Calculated properties

Calculations on perovskite CaTiO3 with 4 Ti replaced by Sn in a supercell of 8 formula units (single quasirandom configuration, fully relaxed at zero pressure) with r2SCAN+rVV10 (remark: not checked against measurements) yield an energy of formation from the perovskites, 0.5 CaTiO3 + 0.5 CaSnO3 of 47.3 meV per formula unit.